DFT results

intermediate in the aqueous cleavage of the Si-B bond of SiH2(OH)-BH3⁻ (a cluster model of boron-doped silicon) by acid hydrolysis with H3O⁺, 3 further explicit waters, etchant at 1 mol/L, direct path with no adduct; at this point: with the bond whole | B3LYP-D4/C-PCM | length of the Si–B bond to the leaving group: 2.225 angstrom